orthorhombic CCl$_{3}$F (space group Pnma)
functional: mBEEF
remark: doubtful: it includes the strain energy of another functional's geometry
formation energy per atom: -0.73 eV per atom

monoclinic C$_{10}$H$_{8}$As$_{3}$O$_{6}$V (space group C2)
functional: r2SCAN+D3(BJ)
formation energy per atom: -0.23 eV per atom

orthorhombic Hf$_{3}$Sc$_{3}$Rh$_{4}$In$_{6}$ (space group Amm2)
functional: DFT (r2SCAN)
formation energy per atom: -0.71 eV per atom

rhombohedral Cd$_{7}$S$_{3}$Te$_{4}$ (space group R3m)
functional: DFT (r2SCAN)
formation energy per atom: -0.61 eV per atom

trigonal silicon(IV) selenide (space group P-3m1)
functional: rev-vdW-DF2
formation energy per atom: -0.33 eV per atom
measured: SiSe2 (phase not stated): formation enthalpy -177.6 kJ/mol (single crystal, 298.15 K, fluorine combustion calorimetry)

orthorhombic Ba$_{4}$Ga$_{3}$Ge (space group Pmm2)
functional: MACE-MPA-0 (machine-learned potential)
formation energy per atom: -0.44 eV per atom

Co2NiAl4 (space group R-3m)
functional: DFT (PBEsol)
formation energy per atom: -0.54 eV per atom

hexagonal ordered CdCuP$_{0.5}$As$_{0.5}$ (space group P-6m2)
functional: PET-MAD-S 1.6 (machine-learned potential)
formation energy per atom: 0.03 eV per atom

rhombohedral Fe$_{2}$ZnSn$_{4}$ (space group R-3m)
functional: hybrid DFT (HSE06)
remark: not the ground state; doubtful: it includes the strain energy of another functional's geometry
formation energy per atom: 0.17 eV per atom

Ag6CdIn (space group P4/mmm)
functional: r2SCAN+SOC
formation energy per atom: -0.05 eV per atom

hexagonal Zn$_{4}$ScAlO$_{7}$ (space group P6$_{3}$/mmc)
functional: DFT-LDA
remark: doubtful: it includes the strain energy of another functional's geometry
formation energy per atom: -2.61 eV per atom

rhombohedral BAl$_{6}$N$_{6}$Sb (space group R3m)
functional: MACE-MPA-0 (machine-learned potential)
formation energy per atom: -0.98 eV per atom

hexagonal MgZrSe$_{2}$ (space group P6$_{3}$/mmc)
functional: MACE-MPA-0+D3(BJ) (machine-learned potential)
formation energy per atom: -1.30 eV per atom

orthorhombic MoPd$_{3}$Rh$_{5}$ (space group Imm2)
functional: hybrid DFT (HSE06)
formation energy per atom: -0.10 eV per atom

trigonal ZnCd$_{5}$O$_{6}$ (space group P31m)
functional: DFT (r2SCAN)
formation energy per atom: -1.26 eV per atom

monoclinic Mg$_{2}$ZnSnO$_{4}$ (space group C2/m)
functional: MS2
remark: doubtful: it includes the strain energy of another functional's geometry
formation energy per atom: -1.75 eV per atom

tetragonal Pd$_{9}$CoSn$_{2}$ (space group P4/mmm)
functional: DFT (PBEsol)
formation energy per atom: -0.31 eV per atom

BeHgGe2N4 (space group C222)
functional: PET-MAD-S 1.6 (machine-learned potential)
formation energy per atom: 0.65 eV per atom

tetragonal Ta$_{2}$Pt (space group I4/mcm)
functional: DFT-LDA
remark: doubtful: it includes the strain energy of another functional's geometry
formation energy per atom: -0.39 eV per atom

Pb4Mg2Se5Te (space group P-3m1)
functional: DFT (r2SCAN)
formation energy per atom: -0.84 eV per atom

PbAuBiSe3 (space group P21/m)
functional: TM
remark: doubtful: it includes the strain energy of another functional's geometry
formation energy per atom: -0.29 eV per atom

monoclinic La$_{2}$Pd$_{4}$Pt$_{2}$Si (space group C2/m)
functional: vdW-DF3-opt2
remark: doubtful: it includes the strain energy of another functional's geometry
formation energy per atom: -0.89 eV per atom

trigonal Hg$_{2}$MgTe$_{3}$ (space group P-3m1)
functional: DFT (PBEsol)
formation energy per atom: -0.28 eV per atom

SbAlPAs (space group R3m)
functional: hybrid DFT (HSE06)
remark: doubtful: it includes the strain energy of another functional's geometry
formation energy per atom: 0.13 eV per atom